DFT results

AuIn$_2$ (space group Fm$\bar{3}$m, #225), under uniaxial strain of +1.5% in the [110] direction, other dimensions fixed by r²SCAN -> mean distance to the nearest neighbour 2.855 Å, shortest distance from Au to its first shell of neighbours 2.855 Å, longest distance from Au to its first shell of neighbours 2.868 Å
HfTi2C2 (space group R-3m) by rVV10 (remark: doubtful: it includes the strain energy of another functional's geometry) -> formation energy -0.72 eV/atom